- reaction HCOOH* → HCO* + OH* on Ru(0001) precovered with 1.3 (EtCp) per nm², cell cross-section 1.59 nm^2: optB88-vdW//rev-vdW-DF2 (remark: the same calculation in rev-vdW-DF2 missed its lab check on clean surfaces' barriers; any barrier to entering the layer is left out) energy of the activated complex relative to the reactant in the gas phase -0.62 eV